Computed values

Q: What does PBEsol ΔSCF on r²SCAN+rVV10 geometries give for a Zr atom (in Cl3Zr; bonded to 3 Cl, and to 2 O of the surface) of the adsorbed product of the step O-H* + ZrCl4 → O-ZrCl3* + HCl on a-HfO2 functionalized with OH at 6.7 groups/nm² (surface concentration Γ = 0.84 nm⁻²) (remark: its lab check passed, but had no case like this; one small patch, and a learned potential made the glass; its calibration, in a metal, may not carry over; the product may have lower forms; less sure for a transition metal in a compound)?
A: The Zr 3d5/2 binding energy (referenced to the vacuum level of the adsorbate-free surface, calibrated to one measured line) is 186.04 eV.

Task: estimate the r²SCAN ΔSCF on r²SCAN+rVV10 geometries result for a surface Zr atom (bonded to 6 O, and to O of the adsorbate; 1.3 Å below the adsorbate-free surface's top heavy atom) beside the adsorbed product of the step O-Hf(NEtMe)3* + H2O → O-Hf(NEtMe)2(OH)* + HNEtMe (earlier: Hf(NEtMe)4 binds at O-H and loses NEtMe as HNEtMe) on hydroxylated monoclinic ZrO2(-111), with 4.5 bridging OH per nm² (coverage 0.75 per nm²) (remark: its lab check passed, but had no case like this; its calibration, in a metal, may not carry over; the product may have lower forms; less sure, as electrons probably drifted into a level that the hole pulls down; less sure for a transition metal in a compound).
Answer: Zr 3d5/2 binding energy (referenced to the vacuum level of the adsorbate-free surface, calibrated to one measured line) 186.39 eV

Task: estimate the r²SCAN ΔSCF on r²SCAN+rVV10 geometries result for a Zr atom (bonded to 4 Cl, and to N of the surface) of intact adsorbed ZrCl4 on amorphous Si3N4 surface with F and NH densities of 4.3 and 4.3 nm⁻², respectively (surface concentration Γ = 0.86 nm⁻²) (remark: its lab check passed, but had no case like this; one small patch, and a learned potential made the glass; the surface is metastable, as it has a lower form; its calibration, in a metal, may not carry over; less sure for a transition metal in a compound).
Answer: Zr 3d5/2 binding energy (referenced to the vacuum level of the adsorbate-free surface, calibrated to one measured line) 187.44 eV

Q: What does r²SCAN ΔSCF on r²SCAN+rVV10 geometries give for a Zr atom (in Cl3Zr; bonded to 3 Cl, and to 3 Ge of the surface) of the adsorbed product of the step ZrCl4 → ZrCl3* + Cl* on adsorbate-free Ge(100) with buckled Ge-Ge dimers in a p(2×2) arrangement (surface concentration Γ = 0.78 nm⁻²) (remark: its lab check passed, but had no case like this; its calibration, in a metal, may not carry over; the product may have lower forms; less sure, as electrons probably drifted into a level that the hole pulls down; less sure for a transition metal in a compound)?
A: The Zr 3d5/2 binding energy (referenced to the vacuum level of the adsorbate-free surface, calibrated to one measured line) is 185.59 eV.

Q: What does HSE06 ΔSCF on r²SCAN+rVV10 geometries give for a Zr atom (bonded to 3 N and 5 C) of intact adsorbed ZrCp(NMe2)3 on a-Al2O3 functionalized with OH at 7.2 groups/nm² (surface concentration Γ = 0.45 nm⁻²) (remark: its lab check passed, but had no case like this; one small patch, and a learned potential made the glass; the surface is metastable, as it has a lower form; its calibration, in a metal, may not carry over; at best metastable, as a reacted form is lower; a bond of the surface opens; less sure for a transition metal in a compound)?
A: The Zr 3d5/2 binding energy (referenced to the vacuum level of the adsorbate-free surface, calibrated to one measured line) is 186.32 eV.

Task: estimate the HSE06 ΔSCF on r²SCAN+rVV10 geometries result for a Zr atom (bonded to 4 N, and to F of the surface) of intact adsorbed Zr(NMe2)4 on dimerized Si(100) (2×1) with a monolayer of F, one on each dimer atom (surface concentration Γ = 0.85 nm⁻²) (remark: its lab check passed, but had no case like this; its calibration, in a metal, may not carry over; at best metastable, as a reacted form is lower; less sure for a transition metal in a compound).
Answer: Zr 3d5/2 binding energy (referenced to the vacuum level of the adsorbate-free surface, calibrated to one measured line) 186.44 eV